First-principles data

Compound  Case  Functional  Remark  Result
stack of MoSe2, MoSe2 and WSe2 (bottom to top) in AbA CaC BcB stacking  sites labeled bottom to top, uppercase for anions and lowercase for cations, strained to the same lattice parameter  HSE06 on r2SCAN+rVV10 geometries  not checked against measurements  valence band maximum relative to the vacuum above (at Γ) -5.371 eV; share of the valence band maximum on layer 1 from the bottom 18 %; share of the valence band maximum on layer 2 from the bottom 54 %; share of the valence band maximum on layer 3 from the bottom 27 %; conduction band minimum relative to the vacuum above (at K) -3.741 eV; share of the conduction band minimum on layer 1 from the bottom 0.00 %
amorphous InGaZnO4 of low density (4.75 g/cm³)  12 O atoms (those within 4 Å of the defect) at an O vacancy holding one H (charge +1; as H on metal; the missing O was bonded to 2 In and 1 Ga; nearest metals Ga at 1.8 Å, In at 2.3 Å, In at 2.7 Å, Zn at 3.2 Å and In at 3.5 Å)  DFT-r2SCAN  not checked against measurements; a learned potential made the glass; without the cell's charged background, about 0.2 eV higher per unit of positive charge  mean initial-state O 1s binding-energy shift (relative to the same atoms without the defect) 0.22 eV
gaseous SnFCl2  name: dichlorofluorotin  binary-encounter-Bethe (BEB) theory on Hartree-Fock orbitals with an ωB97M-V threshold  not checked against measurements  electron-impact ionization rate coefficient (Maxwellian electrons, kT = 2 eV) 1.5e-16 m³/s; electron-impact ionization rate coefficient (Maxwellian electrons, kT = 3 eV) 1.5e-15 m³/s; electron-impact ionization rate coefficient (Maxwellian electrons, kT = 5 eV) 1.1e-14 m³/s; electron-impact ionization rate coefficient (Maxwellian electrons, kT = 10 eV) 6.5e-14 m³/s
interstitial N in the W(110) subsurface  most stable subsurface site at depths of 2.15 to 4.3 Å, 1.8 N per nm²  rev-vdW-DF2  -  height of N above the clean surface's top atoms -3.25 Å; distance from N to the nearest W 1.95 Å; Bader charge of N -1.54 e